Compound & Symmetry & System & Method & Result \\
\hline
LiAgReI6 & R3 & sheet, 1 layer & r2SCAN & highest spin magnetic moment among all atomic sites 2.265 μ_B \\
rhombohedral Zr2GeSi3N8 & R3m, #160 & - & PBEsol & volume per atom 10.4 A^3/atom \\